DFT results

compound  space group  theory  remark  result
Al3GaPAs3  Cm  DFT-PBEsol  -  orientationally averaged effective hole mass (harmonic average) 0.233 mₑ
RbSr₂BiO₅  Immm, #71  r2SCAN+D3(BJ)  doubtful  orientationally averaged effective hole mass (harmonic average) 2.596 mₑ
Hf₃S₃Se₂Te  R3, #146  DFT (LDA)  -  orientationally averaged effective hole mass (harmonic average) 0.247 mₑ
Pb₄SnSSe₄  I4/m, #87  EV93  -  orientationally averaged effective hole mass (harmonic average) 0.137 mₑ
Ga4Te2SeS  Pm  rev-vdW-DF2  doubtful: the gap is so narrow that the bands may be inverted  orientationally averaged effective hole mass (harmonic average) 0.169 mₑ
MgGa₂Te₄  R-3m, #166  r2SCAN+rVV10  doubtful: the gap is so narrow that the bands may be inverted  orientationally averaged effective hole mass (harmonic average) 0.876 mₑ
K2TiBr4I2  C2/m  MS0  doubtful  orientationally averaged effective hole mass (harmonic average) 1.741 mₑ
Ga₃PAs₂  Pm, #6  DFT-PBEsol  -  orientationally averaged effective hole mass (harmonic average) 0.119 mₑ; G_VRH 46.46 GPa; VRH-averaged elastic modulus E 115.4 GPa; Hill-averaged Poisson ratio 0.242; estimated Vickers hardness (empirical correlation) 7.016 GPa; longitudinal sound velocity vl (polycrystalline) 5.245 km s⁻¹